Simulation summary

We ran GAM on a (110) slab of C3 N2 Ti8 in No. 12 (5.1 Å film) and found that its E_vac − EF is 3.4 eV.
We ran r²SCAN on a (010) slab of intermetallic ScPtGaAl in No. 36 (9.7 Å film) and found that its E_vac − EF is 3.5 eV.
When a (10-10) slab of intermetallic IrCu3 in No. 194 (13.4 Å film) is calculated with optB88-vdW, the E_vac − EF is 5.4 eV.
When the (11-20) surface of Be2Zr in P6/mmm (9.5 Å film) is calculated with r²SCAN+D3(BJ), the E_vac − EF is 4.0 eV.
We ran HISS on a (100) slab of intermetallic VPd2 in No. 71 (9.4 Å film) and found that its E_vac − EF is 4.2 eV.
When a (100) slab of strontium cadmium germanide (SrCd2Ge2) in No. 139 (6.7 Å film) is calculated with HISS, the E_vac − EF is 4.0 eV.
We ran GGA-PBEsol on a (010) slab of lanthanum nitride (LaN2) in No. 15 (8.2 Å film) and found that its E_vac − EF is 2.4 eV.
When a (111) film of Ag3ZnIn8 (about 11 Å thick, with Al for the outermost In) is calculated with GGA-PBEsol, the E_vac − EF is 4.2 eV.